Simulation summary

TlAlI4 (P21/c) | DFT-HSE06 | cell parameter a: 8.328 angstrom | cell length b: 8.266 angstrom | c lattice constant: 16.43 angstrom | conventional unit cell angle β: 95.25 °
MgFeF₄ (C2/c) | BEEF-vdW (remark: doubtful: it includes the strain energy of another functional's geometry) | heat of formation: -2.81 eV per atom
Rb₂NaMnH₆ (P3̄m1), neutral Rb vacancy defect (Vac_Rb), 60-atom host supercell | DFT-r2SCAN | mean radial displacement of the defect's first coordination shell (positive outward): 0.170 angstrom | max. displacement of host atoms: 0.258 angstrom
Nb₅Pd₄Au(110) surface (P4/mmm), 3.9 Å thick | DFT-HSE06 (remark: doubtful: it includes the strain energy of another functional's geometry) | surface energy: 2.12 J/m²